Computed values

[r²SCAN] Ti3Ni2Zn (P4/mmm): ΔEf = -0.30 eV per atom
[r2SCAN+rVV10] C6H12N2O8S3Zn (P21): ΔEf = -0.66 eV per atom
[r2SCAN+U] FrNiNbO₂F₄ (C2): ΔEf = -2.88 eV per atom
[r²SCAN] CaAgScSe3 (Cmcm): ΔEf = -1.53 eV per atom
[r2SCAN+U] CaCo₃O(PO₄)₃ (P2₁/m): ΔEf = -2.15 eV per atom
[r2SCAN+rVV10] Pt2SnBi2 (P21/m): ΔEf = -0.34 eV per atom
[r²SCAN] TiVCr (Cmcm): ΔEf = 0.07 eV per atom
[r2SCAN+U] kanonaite (MnAlSiO₅): ΔEf = -2.88 eV per atom
[r²SCAN] PtAg₅ (Cm): ΔEf = -0.01 eV per atom
[r²SCAN] MoMnSb (F4̄3m): ΔEf = 0.13 eV per atom
[r²SCAN] Ti₂Ta₄W (P1̄): ΔEf = 0.02 eV per atom
[r²SCAN] CaY₂ZrAs₄ (P2/m): ΔEf = -1.56 eV per atom
[r²SCAN] Au₅Zn₃ (Cmmm): ΔEf = -0.18 eV per atom
[r²SCAN] Sc₃VC₃ (Cmcm): ΔEf = -0.59 eV per atom
[r2SCAN+rVV10] HgInBr (P4/nmm): ΔEf = -0.43 eV per atom
[r2SCAN+U] V(PO₄)(OH) (C2/c): ΔEf = -2.24 eV per atom